KBaYB6O12 (space group R3, no. 146)
functional: r2SCAN shifted to the HSE06 gap
refractive index for 589 nm light polarised normal to the c axis: 1.66
refractive index along the c axis at 589 nm: 1.58

BaY3Ru (space group P63/mmc, no. 194), recoil-free γ-ray resonance absorption by ruthenium-99
functional: DFT (r2SCAN)
ruthenium isomer shift referenced to metallic ruthenium: 0.15 mm/s
Ru quadrupole coupling constant: -0.60 mm/s
Ru-site V_zz: -7.72 ×10²¹ V/m²
EFG asymmetry (Ru): 0.00

RaCo2(AsO4)2 (space group R-3, no. 148)
functional: r2SCAN+U
effective mass of holes in the a–b plane: 9.8 m_e

La2NiGa7 (space group I41md)
functional: DFT (r2SCAN)
mean atomic volume: 19.4 A^3/atom